## surface-bound CH3C on the Si-terminated (112) plane of tetragonal-phase MoSi2, 1.24 nm² surface supercell
rev-vdW-DF2 results
remark: not checked against measurements; the surface itself rearranges; lies above a mixture of thinner and denser layers in rev-vdW-DF2
mean formation energy per adsorbate (8.1 per nm², against CH4(g) and H2(g)): 1.96 eV

## nickel (111) surface with adsorbed CH, 0.85 nm² surface supercell
r²SCAN+rVV10//rev-vdW-DF2 results
remark: not checked against measurements
mean formation energy per adsorbate (15.3 per nm², against CH4(g) and H2(g)): 1.68 eV

## adsorbed CH2CHCH2 on Si-terminated PtSi(011), with lattice axes ordered b < a < c, 1.58 nm² surface supercell
rev-vdW-DF2 results
remark: not checked against measurements; the surface itself rearranges; a forced packing, past saturation
mean formation energy per adsorbate (8.2 per nm², against CH4(g) and H2(g)): 3.15 eV
mean formation energy per adsorbate (8.9 per nm², against CH4(g) and H2(g)): 3.41 eV

## an adlayer of NH on N-terminated ε-TaN(10-11), 1.12 nm² cell
RPBE//rev-vdW-DF2 results
remark: not checked against measurements
mean formation energy per adsorbate (0.9 per nm², against NH3(g) and H2(g)): -1.20 eV
mean formation energy per adsorbate (3.6 per nm², against NH3(g) and H2(g)): -1.14 eV
mean formation energy per adsorbate (4.5 per nm², against NH3(g) and H2(g)): -0.85 eV
mean formation energy per adsorbate (7.1 per nm², against NH3(g) and H2(g)): -0.30 eV
mean formation energy per adsorbate (8.0 per nm², against NH3(g) and H2(g)): -0.05 eV

## ruthenium (0001) surface with adsorbed SiCl, 1.02 nm² surface supercell
optB88-vdW//rev-vdW-DF2 results
remark: at best metastable in rev-vdW-DF2
mean formation energy per adsorbate (12.8 per nm², against SiH4(g), HCl(g) and H2(g)): -1.61 eV

## adlayer of TaCp on Al-terminated Al3Ta(110), 1.86 nm² surface supercell
RPBE//rev-vdW-DF2 results
remark: not checked against measurements; lies above a mixture of thinner and denser layers in rev-vdW-DF2; the program warned about an electronic state
mean formation energy per adsorbate (3.2 per nm², against Ta(s), CH4(g) and H2(g)): 6.32 eV

## Mo(321) with an adlayer of F atoms, 1.11 nm² surface supercell
rev-vdW-DF2 results
mean formation energy per adsorbate (17.1 per nm², against F2(g)): -3.82 eV
mean formation energy per adsorbate (18.0 per nm², against F2(g)): -3.75 eV

## an adlayer of CHC on Ir(111), 1.03 nm² cell
optB88-vdW//rev-vdW-DF2 results
remark: the surface itself rearranges; at best metastable in rev-vdW-DF2; a forced packing, past saturation
mean formation energy per adsorbate (9.7 per nm², against CH4(g) and H2(g)): 3.69 eV

## CH3O adlayer on the Al-terminated θ-CuAl2(001) surface, 1.46 nm² surface supercell
RPBE//rev-vdW-DF2 results
remark: not checked against measurements; lies above a mixture of thinner and denser layers in rev-vdW-DF2
mean formation energy per adsorbate (4.1 per nm², against CH4(g), H2O(g) and H2(g)): 0.35 eV
mean formation energy per adsorbate (6.8 per nm², against CH4(g), H2O(g) and H2(g)): 0.41 eV

## adlayer of CH3CH(CH2)CH3 on the Al-terminated (100) surface of RuAl, 1.07 nm² surface supercell
r²SCAN+rVV10//rev-vdW-DF2 results
remark: not checked against measurements; a forced packing, past saturation
mean formation energy per adsorbate (6.5 per nm², against CH4(g) and H2(g)): 3.33 eV
mean formation energy per adsorbate (8.4 per nm², against CH4(g) and H2(g)): 5.33 eV

## adlayer of SiH on the Si-terminated (110) surface of Mo3Si, 1.35 nm² surface supercell
rev-vdW-DF2 results
remark: not checked against measurements
mean formation energy per adsorbate (0.7 per nm², against SiH4(g) and H2(g)): -0.68 eV
mean formation energy per adsorbate (3.0 per nm², against SiH4(g) and H2(g)): -0.81 eV
mean formation energy per adsorbate (5.9 per nm², against SiH4(g) and H2(g)): -0.66 eV
mean formation energy per adsorbate (8.9 per nm², against SiH4(g) and H2(g)): -0.49 eV
mean formation energy per adsorbate (11.8 per nm², against SiH4(g) and H2(g)): -0.41 eV
mean formation energy per adsorbate (13.3 per nm², against SiH4(g) and H2(g)): -0.32 eV

## adsorbed layer of fluorine atoms on the mixed Mo–N termination of beta-Mo2N(001), 1.08 nm² surface supercell
r²SCAN+rVV10//rev-vdW-DF2 results
remark: not checked against measurements; the surface itself rearranges
mean formation energy per adsorbate (16.7 per nm², against F2(g)): -3.57 eV

## CH3C/IrAl(110), Al/Ir-terminated surface, 1.02 nm² surface supercell
rev-vdW-DF2 results
remark: not checked against measurements; at best metastable in rev-vdW-DF2; a forced packing, past saturation; lies above a mixture of thinner and denser layers in rev-vdW-DF2
mean formation energy per adsorbate (10.8 per nm², against CH4(g) and H2(g)): 2.89 eV

## adlayer of NiCp on Ni/Si-terminated NiSi(010) (axes b < a < c), 1.16 nm² surface supercell
rev-vdW-DF2 results
remark: not checked against measurements; a forced packing, past saturation
mean formation energy per adsorbate (4.3 per nm², against Ni(s), CH4(g) and H2(g)): 5.19 eV

## Cl adlayer on the mixed Al/Rh-terminated RhAl(110) surface, 1.01 nm² surface supercell
RPBE//rev-vdW-DF2 results
remark: not checked against measurements
mean formation energy per adsorbate (8.9 per nm², against Cl2(g)): -1.34 eV
mean formation energy per adsorbate (11.9 per nm², against Cl2(g)): -0.80 eV

## an adlayer of OH on Co/Si-terminated CoSi(100), 1.17 nm² cell
rev-vdW-DF2 results
remark: not checked against measurements
mean formation energy per adsorbate (0.9 per nm², against H2O(g) and H2(g)): -0.85 eV
mean formation energy per adsorbate (3.4 per nm², against H2O(g) and H2(g)): -0.84 eV
mean formation energy per adsorbate (5.1 per nm², against H2O(g) and H2(g)): -0.80 eV